First-principles data

PET-OMat-S (machine-learned potential) gives substitutional Sb on the Nb site in NbWS4 [P-6m2] (1 in 4) (remark: doubtful: it includes the strain energy of another functional's geometry) a substitution energy E_sub of 4.88 eV.